DFT results

Q: What does MACE-MPA-0 (machine-learned potential) give for the potassium thallium indium iodide K2TlInI4 in P2/m (remark: without LO-TO splitting)?
A: The top zone-centre optical mode is 106 cm^-1.

Q: What does rVV10 give for the titanium molybdenum sulfide TiMoS4 in R3m (remark: without LO-TO splitting)?
A: The top zone-centre optical mode is 423 cm^-1.

Task: estimate the PET-OMat-S (machine-learned potential) result for the titanium zinc carbide Ti3ZnC in Pm-3m (remark: without LO-TO splitting).
Answer: top zone-centre optical mode 698 cm^-1

Q: What does DFT (PBEsol) give for ordered GaAs0.5Sb0.5 in Pmm2 (remark: without LO-TO splitting)?
A: The top zone-centre optical mode is 253 cm^-1.

Q: What does MACE-MPA-0+D3(BJ) (machine-learned potential) give for Cd3 S3 Te1 Zn1 in Pm (+1% biaxial strain in (010), no Poisson relaxation) (remark: without LO-TO splitting)?
A: The top zone-centre optical mode is 274 cm^-1.

Q: What does SevenNet-0 (machine-learned potential) give for the rubidium yttrium indium bromide RbYIn2Br6 in R3 (remark: without LO-TO splitting)?
A: The top zone-centre optical mode is 156 cm^-1.

Task: estimate the PET-OMat-S (machine-learned potential) result for the strontium iron fluoride SrFe2F6 in P-31m (remark: doubtful: it relaxed to a cell whose proportions differ from the given one's by over 8%; without LO-TO splitting).
Answer: top zone-centre optical mode 408 cm^-1

Q: What does DFT (r2SCAN) give for FeNi5 intermetallic in Cmmm (remark: without LO-TO splitting)?
A: The top zone-centre optical mode is 289 cm^-1.

Task: estimate the SevenNet-0 (machine-learned potential) result for the barium zinc silver nitride Ba2ZnAgN in P4/mmm (remark: without LO-TO splitting).
Answer: top zone-centre optical mode 561 cm^-1

Task: estimate the MACE-MPA-0 (machine-learned potential) result for the lithium titanium chromium sulfide Li2TiCrS4 in P2/m (remark: without LO-TO splitting).
Answer: top zone-centre optical mode 303 cm^-1

Task: estimate the vdW-DF result for CdI2-type tin diselenide (remark: without LO-TO splitting).
Answer: top zone-centre optical mode 224 cm^-1

Task: estimate the DFT (PBEsol) result for TaW3 intermetallic in Immm (-2% equibiaxial strain in (001)) (remark: without LO-TO splitting).
Answer: top zone-centre optical mode 233 cm^-1

Q: What does DFT (r2SCAN) give for As1 Ga3 In1 P1 Sb2 in Pmm2 (uniaxially strained by -2% along [001]) (remark: without LO-TO splitting)?
A: The top zone-centre optical mode is 311 cm^-1.

Task: estimate the DFT (r2SCAN) result for titanium aluminide in P6_3/mmc (remark: without LO-TO splitting).
Answer: top zone-centre optical mode 356 cm^-1

Task: estimate the DFT-LDA result for the lead selenide Pb2Se3 in R-3m (remark: without LO-TO splitting).
Answer: top zone-centre optical mode 158 cm^-1

Task: estimate the DFT (PBEsol) result for Br1 Cs3 F2 in P-3m1 (remark: without LO-TO splitting).
Answer: top zone-centre optical mode 197 cm^-1

Q: What does HSE06+D3(BJ) give for WHf3S8 in P-6m2 (remark: without LO-TO splitting)?
A: The top zone-centre optical mode is 427 cm^-1.

Q: What does DFT (PBEsol) give for Cd1 Hg1 Mg1 Te4 Zn1 in Cm (-3% biaxial strain in (010), no Poisson relaxation) (remark: without LO-TO splitting)?
A: The top zone-centre optical mode is 277 cm^-1.

Task: estimate the PET-OMAD-S (machine-learned potential) result for Pb7 S2 Se2 Te3 in C2/m (remark: without LO-TO splitting).
Answer: top zone-centre optical mode 177 cm^-1

Task: estimate the DFT (PBEsol) result for ordered PtS0.5Se0.5 in P-4m2 (remark: without LO-TO splitting).
Answer: top zone-centre optical mode 431 cm^-1

Task: estimate the DFT (PBEsol) result for RuZnGaAl in F-43m (remark: without LO-TO splitting).
Answer: top zone-centre optical mode 273 cm^-1

Task: estimate the DFT (PBEsol) result for Lu5ScWO12 in P1 (on the lattice of YLu5WO12) (remark: without LO-TO splitting).
Answer: top zone-centre optical mode 778 cm^-1

Q: What does DFT (r2SCAN) give for EuMg2Au intermetallic in Cmcm (remark: without LO-TO splitting)?
A: The top zone-centre optical mode is 240 cm^-1.

Task: estimate the hybrid DFT (HSE06) result for CaSc2Ni3 in P4/mmm (remark: without LO-TO splitting).
Answer: top zone-centre optical mode 248 cm^-1